Computed values

## monoclinic MoLuO$_{4}$ in #15
r²SCAN results
formation energy: -2.93 eV per atom

## RbCrSe2 in C2/c
r²SCAN results
remark: doubtful: it includes the strain energy of another functional's geometry
formation energy: -0.92 eV per atom

## Ni2PdIn4 in R-3m
SevenNet-0 (machine-learned potential) results
formation energy: -0.21 eV per atom

## Sn3Pb2Si3 in P3m1
PET-OMAD-S (machine-learned potential) results
formation energy: 0.27 eV per atom

## SnHg2Zn3S6 in C2
TM results
remark: doubtful: it includes the strain energy of another functional's geometry
formation energy: -0.39 eV per atom

## tetragonal Rb$_{2}$TeO$_{2}$F$_{4}$ in #87
HSE results
formation energy: -2.14 eV per atom

## tetragonal AgEuTeF in #129
SOGGA results
formation energy: -1.86 eV per atom

## monoclinic Sn$_{2}$P$_{3}$O$_{10}$ in #8
BEEF-vdW results
remark: doubtful: it includes the strain energy of another functional's geometry
formation energy: -1.91 eV per atom

## orthorhombic Lu$_{2}$Ba$_{2}$S$_{5}$ in #46
r²SCAN results
formation energy: -2.34 eV per atom

## Lu2InGaC2O2 in P3m1
r²SCAN results
formation energy: -1.44 eV per atom

## rhombohedral ordered TaSe$_{0.75}$S$_{1.25}$ in #160
HSE06+D3(BJ) results
remark: doubtful: it includes the strain energy of another functional's geometry
formation energy: -1.09 eV per atom

## tetragonal Hg$_{4}$BeTe$_{5}$ in #82
r²SCAN results
formation energy: -0.24 eV per atom

## Hf2ZnNi3Al2 in P3m1
MACE-MPA-0 (machine-learned potential) results
formation energy: -0.56 eV per atom

## hexagonal In$_{2}$Lu in #191
HSE results
formation energy: -0.41 eV per atom

## CdBe4S2Se3 in Imm2
GGA-PBEsol results
formation energy: -0.80 eV per atom

## tetragonal NiCo$_{3}$Mn$_{4}$ in #123
LDA results
formation energy: 0.14 eV per atom

## SnTe3 in P4/nmm, started as P21/m
vdW-DF-cx results
formation energy: -0.13 eV per atom

## CaGe2O5 in P-1
GGA-PBEsol results
formation energy: -2.21 eV per atom

## monoclinic Fe$_{2}$La$_{2}$SiGe$_{3}$ in #8
GGA-PBEsol results
formation energy: -0.65 eV per atom

## tetragonal Au$_{3}$CuHf$_{4}$Ge$_{8}$ in #121
GGA-PBEsol results
formation energy: -0.43 eV per atom

## tetragonal BiLiO$_{2}$ in #129
RPA@r2SCAN results
formation energy: -1.55 eV per atom

## tetragonal GaNa$_{2}$BO$_{4}$ in #82
SevenNet-l3i5 (machine-learned potential) results
formation energy: -2.01 eV per atom

## Nb3Fe2Ni in I4/mmm
GGA-PBEsol results
formation energy: -0.05 eV per atom

## triclinic Ni$_{3}$CoTi$_{4}$ in #2, P-1 order with 38% unlike pairs
PET-OMat-S (machine-learned potential) results
formation energy: -0.39 eV per atom

## tetragonal NiFeHfSi$_{2}$ in #119
r²SCAN results
formation energy: -0.61 eV per atom

## Cs2Li4WO6 in P-3m1
GGA-PBEsol results
formation energy: -1.94 eV per atom

## MnWP2 in P63/mmc
LDA results
formation energy: -0.59 eV per atom

## hexagonal Rh$_{3}$YbB$_{2}$ in #191
GGA-PBEsol results
remark: doubtful: two programs disagree under PBEsol
formation energy: -0.78 eV per atom

## orthorhombic AlB$_{3}$N$_{3}$P in #38
RPA@r2SCAN results
formation energy: -0.36 eV per atom

## tetragonal SnCu$_{3}$Pd$_{4}$ in #139
r²SCAN results
formation energy: -0.29 eV per atom

## monoclinic ordered Zr$_{0.5}$Ti$_{0.5}$S$_{2}$ in #12
GGA-PBEsol results
formation energy: -1.34 eV per atom

## tetragonal Pb$_{2}$PdAgPt$_{4}$ in #139
r²SCAN results
remark: doubtful: it includes the strain energy of another functional's geometry
formation energy: -0.13 eV per atom